PdSb2 (Pa-3), (001) surface, 13.1 Å film by PBE -> mean NN distance 2.656 Å, height difference between the highest and lowest nuclei in the film 11.03 Å, shortest nearest-neighbor distance 2.632 Å
CuAu-ordered In$_{0.5}$Al$_{0.5}$As (P-4m2, No. 115), neutral Al$_{\mathrm{In}}$, 32-atom simulation cell, with respect to the elemental phases by RPBE (remark: doubtful: it includes the strain energy of another functional's geometry) -> E$_{form}$ -0.81 eV
ZrSnS$_{4}$ (P2/m, No. 10), 2D form, 2 monolayers by PET-OMat-S+D3(BJ) (machine-learned potential) -> cleaving energy 0.38 J m⁻²
ordered In$_{0.5}$Ga$_{0.5}$Se$_{0.5}$Te$_{0.5}$ (P3m1, No. 156) by PBE+D3(BJ) (remark: doubtful: the gap is so narrow that the bands may be crossed or inverted) -> calculated electronic band gap 0.09 eV
IrCoSi2, (001) film, about 9 Å thick by PBE+SOC -> vacuum work function 4.68 eV
layered Li2MnO3 (C2/m), N substituting for O (site 2 of 2), 1 in 18 by PBEsol -> total spin moment m$_{s}$ of the cell 1 Bohr magnetons, largest on-site spin moment 2.325 Bohr magnetons
MgCu$_{3}$S$_{2}$Se$_{2}$ (P3m1, No. 156), Ga$_{\mathrm{Mg}}$, substituted fraction x = 1/4 by PBEsol -> substitutional energy 0.35 eV
B$_{6}$As (R-3m, No. 166), Te$_{\mathrm{As}}$, substituted fraction x = 1/4 by PBE (remark: doubtful: it includes the strain energy of another functional's geometry) -> substitutional energy 2.99 eV